{"compound": "Heusler SmCu2In", "method": "DFT-r2SCAN", "reflectance (450 nm) [%]": 44, "reflectance (550 nm) [%]": 53, "reflectance (633 nm) [%]": 47, "reflectance (650 nm) [%]": 45}
{"compound": "tetragonal YGa2Sb", "space_group": "P4/mmm", "method": "DFT-r2SCAN", "reflectance (450 nm) [%]": 69, "reflectance (550 nm) [%]": 73, "reflectance (633 nm) [%]": 71, "reflectance (650 nm) [%]": 71}
{"compound": "tetragonal Hf3Ru2Ag", "space_group": "P4/mmm", "method": "DFT-r2SCAN", "reflectance (450 nm) [%]": 43, "reflectance (550 nm) [%]": 50, "reflectance (633 nm) [%]": 53, "reflectance (650 nm) [%]": 53}
{"compound": "MnNi6Al", "space_group": "P4/mmm", "method": "DFT-r2SCAN", "reflectance (450 nm) [%]": 59, "reflectance (550 nm) [%]": 66, "reflectance (633 nm) [%]": 62, "reflectance (650 nm) [%]": 60}
{"compound": "tetragonal Ca2PdAu3Ga4", "space_group": "P-4m2", "method": "DFT-r2SCAN", "reflectance (450 nm) [%]": 62, "reflectance (550 nm) [%]": 72, "reflectance (633 nm) [%]": 72, "reflectance (650 nm) [%]": 72}
{"compound": "tetragonal Nb5Te4", "space_group": "I4/m", "method": "DFT-r2SCAN", "reflectance (450 nm) [%]": 42, "reflectance (550 nm) [%]": 48, "reflectance (633 nm) [%]": 49, "reflectance (650 nm) [%]": 49}
{"compound": "orthorhombic Au2ZnAl2", "space_group": "Pmmn", "method": "DFT-r2SCAN", "reflectance (450 nm) [%]": 55, "reflectance (550 nm) [%]": 60, "reflectance (633 nm) [%]": 60, "reflectance (650 nm) [%]": 60}
{"compound": "monoclinic InTe2Se", "space_group": "P21/m", "method": "r2SCAN+rVV10", "reflectance (450 nm) [%]": 56, "reflectance (550 nm) [%]": 66, "reflectance (633 nm) [%]": 71, "reflectance (650 nm) [%]": 71}